{"formula": "ordered Hf0.5Zr0.5SiO4", "sg": "I-4m2, tetragonal", "xc": "LDA", "formation enthalpy [eV/atom]": -3.5}